1. hexagonal Ca3AlN3 (space group P6_3/m, #176): r²SCAN unsigned quadrupole coupling constant (QCC) of Al 25.7 MHz, highest Al NQR frequency 7.72 MHz, zz component of the N electric-field-gradient tensor in its principal axis system -1.68 ×10²¹ V/m², asymmetry parameter of the electric field gradient at N 0.32, unsigned quadrupole coupling constant (QCC) of N 0.831 MHz, highest N NQR frequency 0.689 MHz
2. NaHgGaF6 (space group P-31c): r2SCAN shifted to the HSE06 gap direct absorption edge (α = 1 μm⁻¹) 5.77 eV, calculated onset–gap separation (E_onset − E_gap) 0.77 eV, direct absorption edge (α = 10 μm⁻¹) 6.51 eV, absorption coefficient at 589 nm from direct transitions 0.00 per μm, ideal PCE at 0.5 μm absorber thickness (direct transitions only) 0.0 %
3. tetragonal Hf2Pd9Sb (space group P4/mmm, #123): r²SCAN compression modulus 180 GPa
4. orthorhombic MgNiB4 (space group Cmmm, #65): r²SCAN single-crystal elastic constant C44 91.5 GPa, single-crystal elastic constant C55 70.8 GPa, single-crystal elastic constant C66 138 GPa
5. tetragonal ordered Ba0.5Ca2.5Zn2 (space group P4/mmm, #123): r²SCAN dip position in the reflection spectrum 620 nm, reflectance R(λ_dip) 56 %
6. tetragonal Y2Ni3GaSn4 (space group P-4m2, #115): r²SCAN average interband contribution to Im(ε) in the 800–2500 nm range 24
7. orthorhombic MgCo6As2P2 (space group Amm2, #38): r²SCAN logarithmic derivative of the magnetic moment with respect to volume 4.76, bulk modulus B 177 GPa
8. Sr6Bi2O11 (space group P1): r²SCAN electron occupation of the 6s subshell per bismuth atom 1.0, DOS-weighted average of E − E_VBM over occupied Bi 6s states -8.10 eV, electron occupation of the 6p subshell per bismuth atom 1.1, DOS-weighted average of E − E_VBM over occupied Bi 6p states -3.33 eV, electron occupation of the 2p subshell per oxygen atom 5.2, DOS-weighted average of E − E_VBM over occupied O 2p states -1.36 eV
9. orthorhombic SrCdGeSe4 (space group Ama2, #40): r2SCAN+rVV10 zz component of the Ge electric-field-gradient tensor in its principal axis system -2.44 ×10²¹ V/m², asymmetry parameter of the electric field gradient at Ge 0.68, unsigned quadrupole coupling constant (QCC) of Ge 11.5 MHz, highest Ge NQR frequency 1.85 MHz
10. Y3ScC2 (space group C2/m): r2SCAN+rVV10 Bader volume averaged over Y sites 22.8 Å3, Bader volume averaged over Sc sites 18.4 Å3, Bader volume averaged over C sites 21.1 Å3
11. monoclinic Ba2Co(BO3)2 (space group C2/m, #12): r2SCAN+U pressure derivative of the band gap 16.7 meV/GPa, calculated band gap volume deformation potential -1.29 eV, calculated volume deformation potential of the minimum direct band gap -1.33 eV, logarithmic derivative of the magnetic moment with respect to volume -0.03, bulk modulus B 77.0 GPa
12. Zn2Mn9O13 (space group P-1): r2SCAN+U effective mass of holes in a direction inclined at 2° to [1−10] 0.95 m0, effective mass of holes in a direction inclined at 23° to [110] 49 m0